Calculations on an O vacancy near the interface of amorphous SiO2 on single-layer MoS2 (1.8 Å into the amorphous SiO2 from interface 1, at a site bonded to 2 Si) with HSE06+D3(BJ) (remark: one site in one model; one charge is only metastable; not converged with the cell's size; this method missed its lab check) yield a transition level above valence band of monolayer MoS2 (+1/0) of -0.38 eV, a transition level below conduction band of monolayer MoS2 (+1/0) of 2.50 eV, a transition level above valence band of amorphous SiO2 (+1/0) of 2.32 eV and a transition level below conduction band of amorphous SiO2 (+1/0) of 5.15 eV.

With TASK, we obtain for V_S near the h-BN/1L-MoS2 interface (1.5 Å into the monolayer MoS2 from interface 2, at a site bonded to 3 Mo) (remark: one site in one model; one charge is only metastable; includes a wider rearrangement of the stack; not converged with the cell's size; the same calculation in HSE06 missed its lab check) a transition level above valence band of monolayer MoS2 (+1/0) of -0.11 eV.